We ran DD-PBE0 on HSE06 geometries on a complex of an oxygen vacancy defect and substitutional gallium on the hafnium site in HfZrO4 (HZO) in Pc, no. 7 (polar orthorhombic phase, Hf and Zr in alternate (001) planes, charge 0, spin 1/2, on the O site with 2 Hf and 1 Zr at a mean 2.11 Å, about C1 symmetry, nucleus: Zr with 6 O at 2.01 to 2.19 Å, 3.98 Å from the atom with the most spin) (remark: this charge is never the stable one; the isotropic part is numerically unsure by about 3 MHz; the isotropic part lacks core polarization) and found that its isotropic ⁹¹Zr hyperfine coupling a is -17.1 MHz.
When one Ni adatom on strained Cu(110) (εxx = εyy = +1.5%) is calculated with transition-state theory on r²SCAN+rVV10 (remark: not checked against measurements; the adatom is metastable, as it's lower once it enters or rearranges the surface), the rate per path of hopping in the second easiest direction (25 °C) is 1.1e-12 s⁻¹, the rate per path of hopping in the second easiest direction (100 °C) is 9e-08 s⁻¹, the rate per path of hopping in the second easiest direction (250 °C) is 0.038 s⁻¹ and the rate per path of hopping in the second easiest direction (400 °C) is 50 s⁻¹.
We ran r2SCAN on an O atom (bonded to 4 In; 2.63 Å from the defect) at an O vacancy holding two H (charge 0; as two H on metals; the missing O was bonded to 3 In and 1 Zn; nearest metals Zn at 1.9 Å, In at 2.1 Å, In at 2.2 Å, In at 2.8 Å and In at 3.0 Å) in non-crystalline In-Zn oxide of metal composition In:Zn = 1:1 (remark: not checked against measurements; a learned potential made the glass; with the core hole its sign may differ) and found that its initial-state O 1s binding-energy shift (relative to its element's mean in the defect-free film) is 0.10 eV and its initial-state O 1s binding-energy shift (relative to the same atom without the defect) is -0.15 eV.
When an O vacancy with 2 N in place of 2 O beside it near the interface of monoclinic HfO2(001) on amorphous SiO2 (0.7 Å from interface 1 in m-HfO2) is calculated with HSE06 (remark: one site in one model; involves a charge at which two N have bonded as N2 or its anion; the defect moves or rebonds away from this site; a nearby site is lower; a lower state of another sort isn't counted; this method missed its lab check), the transition level above valence band of monoclinic HfO2 (+5/+2) is 1.56 eV.
We ran ωB97M-V/SMD//B3LYP-D4 on NH4⁺-assisted cleavage by F⁻ of the Ge–Si bond in a GeH(OH)2-SiH3 cluster representing SiGe in water (3 more waters included explicitly, 1 mol dm⁻³ etchant with its components already associated, proceeds associatively) (remark: this method missed its lab check) and found that its electronic energy of the reactant complex relative to the separated reactants is -50.5 kJ/mol, its electronic energy of the first transition state relative to the separated reactants (Ge-F forms) is -24.1 kJ/mol, its electronic energy of the first intermediate relative to the separated reactants (adduct) is -37.5 kJ/mol, its electronic energy of the second transition state relative to the separated reactants (Ge-Si breaks) is 74.7 kJ/mol, its electronic energy of the second intermediate relative to the separated reactants (with the bond broken and a new group on the center) is 67.0 kJ/mol and its electronic energy of the third transition state relative to the separated reactants (H transfer) is 77.7 kJ/mol.
When He bound to a monovacancy in Pt (platinum) in Fm-3m, no. 225 (helium with 12 Pt in its first coordination shell) is calculated with r2SCAN (remark: run without spin, though r2SCAN would give the crystal moments), the vibrational energy ħω of He in the fixed host (lowest of three modes) is 57 meV, the vibrational energy ħω of He in the fixed host (middle of three modes) is 57 meV and the vibrational energy ħω of He in the fixed host (highest of three modes) is 57 meV.
We ran r²SCAN+rVV10//rev-vdW-DF2 on the reaction SiH4* → SiH3* + H* on Si-terminated MnP-type RhSi(011) (axes b < a < c) precovered with 12.6 Si per nm² (1.58 nm² cell) (remark: not checked against measurements; the search may have missed a lower arrangement of the layer) and found that its reaction energy (each species adsorbed separately) is -0.95 eV.
We ran PBEsol (partly with r²SCAN force constants) + T-matrix on substitutional platinum on the zinc site in ZnO (zinc(II) oxide) (charge state -1, 1 unpaired electron, off-center Pt) (remark: not checked against measurements; the defect's scattering is probably a little low; a charged defect's resonance can depend on the cell's size; leaves out scattering by the defect's spin or reorientation) and found that its lowest resonant phonon-scattering frequency (sharp or broad, from the scattering phase shifts) is 1.0 THz.
When Ga at the As site near the cation-terminated In0.5Ga0.5As(001) interface with Al2O3 on top (depth 8.0 Å into In0.5Ga0.5As from interface 1 (top cation-terminated In0.5Ga0.5As(001)/Al2O3 interface), bonded to 2 Ga and 2 In) is calculated with r2SCAN (remark: one site in one model; one charge is only metastable; the same calculation in HSE06 missed its lab check), the transition level above valence band of In0.5Ga0.5As (+1/0) is -0.22 eV, the transition level above valence band of In0.5Ga0.5As (0/-1) is 0.22 eV and the transition level above valence band of In0.5Ga0.5As (-1/-2) is 0.59 eV.
When a C atom (in C10H10O3Sc; bonded to H, O and 2 C; one of 2 alike) of the adsorbed product of the step O-Sc(C5H5)2* + O3 → O-Sc(C5H5)(C5H5O3)* (earlier: ScCp3 binds at O-H and loses Cp as CpH) on α-cristobalite SiO2(101) with 4.9 single silanols per nm² (coverage 0.61 per nm²) is calculated with HSE06 ΔSCF on r²SCAN+rVV10 geometries (remark: its lab check passed, but had no case like this; the product may have lower forms), the core-level C 1s binding energy (from the vacuum level of the adsorbate-free surface, calibrated to one measured line) is 291.80 eV.
We ran r²SCAN+rVV10 on the reaction Zn(C2H5)2(g) → ZnC2H5* + C2H5* (dissociative adsorption) at the two atoms of one dimer (bare As and bare As) on clean GaAs(001)(2×4)-β2 (first-layer dimer, supercell area 2.55 nm²) (remark: not checked against measurements) and found that its adsorption energy before reaction (negative if bound) is -0.72 eV and its reaction energy (from the separated reactants to the product) is -1.38 eV.
We ran PBEsol on In-substituted wurtzite GaN (8.33% cation-site substitution) (biaxially strained (+1%) (0001) film, single Ga44In4N48 SQS, coherent polarization reversal through the layered hexagonal phase) (remark: the same calculation in r2SCAN+rVV10 missed its lab check; real films switch at far lower fields) and found that its intrinsic coercive field from the path's steepest slope (forward) is 39.8 MV/cm and its intrinsic coercive field from the path's steepest slope (backward) is 39.8 MV/cm.
We ran HSE06 on substitutional chromium on the lanthanum site in hexagonal lanthana in P-3m1, no. 164 (charge 0, spin 3/2, about Cs symmetry, nucleus: O with 1 Cr at 1.93 Å and 3 La at 2.46 to 2.56 Å, 1.93 Å from the atom with the most spin, mean of 2 alike) and found that its isotropic ¹⁷O hyperfine coupling a is -1.34 MHz, its axial ¹⁷O hyperfine coupling b (A∥ = a + 2b) is 3.36 MHz, its quadrupole coupling eQVzz/h of ¹⁷O is -2.53 MHz, its field-gradient asymmetry η is 0.31, its net spin on the atom (in its Voronoi cell) is 0.048 electrons and its net p spin on the atom (in its PAW sphere) is 0.020 electrons.
We ran r²SCAN+rVV10 on the reaction Si-N + H2S → Si-SH + H-N of one molecule with one Si-N bond in Si2N2O (amorphous) (bond length 1.87 Å, site chosen for a low transition state and low product, attacked atom Si (1 O, 3 N), leaving atom N (3 Si, at 89° and 153° to the bond)) (remark: not checked against measurements; a learned potential made the glass) and found that its energy of the molecule beside the bond before it reacts (relative to the free gas and the empty glass) is 0.37 eV.
When an H atom (neighbours In at 1.79 Å (which has 5 O); nearest O at 2.84 and 2.88 Å) at an O vacancy holding one H (charge -1; as H on metal; the missing O was bonded to 3 In; nearest metals In at 2.1 Å, In at 2.6 Å, In at 2.6 Å, Ga at 2.6 Å and Ga at 3.1 Å) in amorphous In-Ga-Zn oxide (In:Ga:Zn = 2:1:3) is calculated with HSE06 on r²SCAN geometries (remark: such values missed their lab check, which had only other elements; a learned potential made the glass; the structure isn't a minimum in HSE06; it may ionize in a larger cell; metals trap two of the electrons, and in HSE06 such forms are almost never as stable as charge +1), the quadrupole coupling C_Q of ²H is 0.051 MHz and the field-gradient asymmetry η is 0.02.
When the aqueous oxidation of the Si-Si bond of SiF3-SiH2PH2 (a cluster model of phosphorus-doped silicon) by HO2⁻ (3 further explicit waters, etchant at 1 mol/L, multistep oxidation) is calculated with r²SCAN-D4/SMD//B3LYP-D4 (remark: this method missed its lab check; no saddle was found, so a constrained structure stands in for it), the Gibbs energy of the first transition state relative to the separated reactants (Si-O forms, 25 °C) is 16.8 kJ/mol.
We ran RPBE ΔSCF on r²SCAN+rVV10 geometries on an F atom (bonded to Ti, and to Ru of the surface; F-Ti 1.93 Å, F-surface Ru 2.19 Å; one of 2 alike) of intact adsorbed TiF4 on bare (0001)-oriented ruthenium surface (coverage 0.99 × 10¹⁴ cm⁻²) (remark: not checked against measurements) and found that its core-level F 1s binding-energy shift (relative to F bonded to Ti in gaseous TiF4, after adding the adsorbate-free surface's work function) is -4.08 eV.
When the etch step (*Ge)(*GeH)2Ge(OH) + H2O(g) + NH3(g) → (*Ge)(*GeH)Ge(OH)2 + *GeH2 + NH3(g) (H2O breaking the Ge-Ge chain bond, with NH3 as the proton's relay) on (110) surface of germanium with every outermost atom terminated by a single hydrogen atom (in-plane cell area of 1.36 nm²) is calculated with HSE06-D3(BJ)//r²SCAN+rVV10 (remark: its k-points omit Γ, so the gap may be too wide), the lowest unoccupied level of the slab (after the step, with any gaseous product gone, relative to vacuum) is -2.88 eV.
When the open [1-100] step on the (0001) surface of Ti (titanium) in P63/mmc, no. 194 (average over 10-fold coordinated Ti atoms (neighbors within 3.41 Å) and both alternating single-layer steps on the unreconstructed stepped (1 1 -2 11) surface with 8.0 Å wide terraces) is calculated with PBEsol, the outward displacement from the bulk site (normal to the vicinal surface) is -0.15 Å, the mean change in its bond lengths from the bulk is -1.4 % and the centre of its occupied d states (relative to the Fermi level) is -1.15 eV.
We ran r²SCAN+rVV10 on rescaled rev-vdW-DF2 geometries on a layer of atomically adsorbed H on the CoSi2(110) face terminated by both Co and Si (H coverage of 9.9 atoms/nm²) (remark: the same calculation in rev-vdW-DF2 missed its lab check on pure metals; metastable, as a structure with another adatom moved lies lower) and found that its mean adsorption energy per H atom (H taken from gaseous ½ H2, negative if exothermic) is -0.43 eV.
We ran r2SCAN on Mn substituting for Ni at the Σ7 (321)[-111] symmetric tilt grain boundary in CsCl-type NiAl (substituting for Ni 1.2 Å from the boundary plane, one solute atom per 0.92 nm²) (remark: not checked against measurements) and found that its segregation energy from a substitutional site in bulk NiAl (negative if bound) is -0.41 eV.
When vacancy-assisted scandium migration in Ru2Al3 in I4/mmm, no. 139 (replacing ruthenium, with a ruthenium-site vacancy as its partner) is calculated with r2SCAN (remark: this method missed its lab check; a structure wasn't relaxed in its final electronic state; an upper bound), the activation energy of diffusion at a fixed vacancy concentration is 2.70 eV.
We ran ωB97M-V/SMD//B3LYP-D4 on the first intermediate in the aqueous cleavage of the Si-N bond of SiF2-NH in the ring SiF2NH(SiH2NH) (a cluster model of silicon nitride) by HF2⁻ (3 further explicit waters, etchant at 1 mol/L, associative path; at this point: adduct) and found that its Si-N Wiberg bond order (bond to the leaving group) is 0.57, its intrinsic atomic orbital charge on the central Si is 1.92 e and its intrinsic atomic orbital charge on the leaving N is -1.17 e.
When an In atom (bonded to 5 O and 1 H; to 6 O without the defect; 1.89 Å from the defect) at an O vacancy with one H 2.5 Å away (charge -1; as H on metal; the missing O was bonded to 2 In, 1 Ga and 1 Zn; the metals nearest to the vacant site are In at 1.8 Å, In at 1.9 Å, In at 2.7 Å, In at 3.3 Å and Ga at 3.6 Å) in amorphous In-Ga-Zn-O (In:Ga:Zn = 5:1:3) is calculated with r2SCAN (remark: such values missed their lab check, which had only other elements; a learned potential made the glass; it may ionize in a larger cell; metals trap two of the electrons, and in HSE06 such forms are almost never as stable as charge +1), the quadrupole coupling C_Q of ¹¹⁵In is 185 MHz and the field-gradient asymmetry η is 0.65.
When the reaction of SiF4 with SiH2Cl2 to form SiHCl2SiF3 and HF in the gas phase is calculated with transition-state theory with Eckart tunneling on CCSD(T)//ωB97X-D3(BJ) (remark: not checked against measurements), the log10 of the rate constant in cm³ molecule⁻¹ s⁻¹ (100 °C, high-pressure limit) is -58.9, the log10 of the rate constant in cm³ molecule⁻¹ s⁻¹ (200 °C, high-pressure limit) is -49.4, the log10 of the rate constant in cm³ molecule⁻¹ s⁻¹ (300 °C, high-pressure limit) is -43.1 and the log10 of the rate constant in cm³ molecule⁻¹ s⁻¹ (400 °C, high-pressure limit) is -38.7.
We ran harmonic transition-state theory on r²SCAN+rVV10//rev-vdW-DF2 on I transfer from adsorbed SiI3 to the Ni/Si-terminated NiSi(010) surface (unit cell with b < a < c) to give SiI2* and I* (remark: the same calculation in rev-vdW-DF2 missed its lab check on barriers) and found that its log10 of the backward rate constant in s⁻¹ (300 °C, per site at unit coverages) is 3.2.
When the reaction Mo(C6H6)* → Mo(cyclo[CCHCHCHCHCH])* + H* on Si-terminated Mo3Si(110) precovered with 17.7 Si per nm² (A = 1.35 nm²) is calculated with optB88-vdW//rev-vdW-DF2 (remark: this method puts whole depositions too far uphill; the surface itself rearranges; the layer rearranges into a lower form than its reference; the search may have missed a lower arrangement of the layer), the reaction energy (each species adsorbed separately) is 0.05 eV.
We ran r²SCAN+rVV10 on the etch step Cl(g) → Cl (on the site's own Si), with the surface's Ge-Si parted (the first reaction of Cl• near the Si-Si back bond of (*Ge)(*Si)SiCl2; once the site has reacted with 1 Cl2) on 2×1-reconstructed Si0.5Ge0.5(100) surface, one Cl per dimer atom (cell area 1.22 nm²) (remark: this method missed its lab check on barriers; another bond may react more easily; includes the strain of a crowded layer; its electronic state is in doubt; one random arrangement of the alloy; semilocal DFT tends to lower or remove radicals' barriers; the etchant has already bound at the start; the saddle may be that of another motion) and found that its activation barrier (from the start of the path) is 0.22 eV.
When an O vacancy in amorphous In-Zn oxide (In:Zn = 2:1) (168-atom sample no. 3) is calculated with DD-PBE0 + transition-state theory with r²SCAN prefactors (remark: a learned potential made the glass; not checked against measurements; corrected for the glass's own relaxation; a lower path may be missing), the log10 of the diffusivity's Arrhenius prefactor in cm²/s (charge +2, 100 to 400 °C) is -0.8.
We ran PBEsol on perovskite BaZrO3 with 1 La for Ba and 1 Li for Ba in 8 formula units (lowest arrangement found, stress-free, space group Pm, pseudocubic axes a ≤ b ≤ c, single domain at 0 K and fixed strain) (remark: the same calculation in r2SCAN+rVV10 missed its lab check; a very soft mode makes the permittivity uncertain along one axis; the cell is polar, so this may be a frozen ferroelectric's response) and found that its lowest principal static permittivity is 45.4, its middle principal static permittivity is 69.4 and its highest principal static permittivity is 90.3.
We ran ωB97X-D3(BJ) on the gas-phase reaction HfCp2Cl2 + cyclo[CH2SiH2CH2SiH2] → Hf(CH2SiH2CH2SiH2(cyclo[CHCHCHCHCH]))CpCl2 (second reactant: a molecular model of a carbosilane ring of two Si; surface modeled: a low-k organosilicate) and found that its Hf-C distance (reacting bond in the first reactant) is 2.48 Å, its Hf-C Mayer bond order (reacting bond in the first reactant) is 1.80, its Hirshfeld charge on the Hf in the first reactant is 0.51 e, its Si-C distance (reacting bond in the second reactant) is 1.89 Å, its Si-C Mayer bond order (reacting bond in the second reactant) is 1.03 and its Hirshfeld charge on the Si at the reaction site in the second reactant is 0.34 e.
When AlCl3 adsorbed on the mixed aluminum/rhodium-terminated (110) face of RhAl already covered with 5.9 chlorine atoms per square nanometer (A = 1.01 nm²) is calculated with rev-vdW-DF2 (remark: this method missed its lab check on clean surfaces; an adsorbed state may be short-lived), the adsorption energy (negative if bound) is -1.07 eV.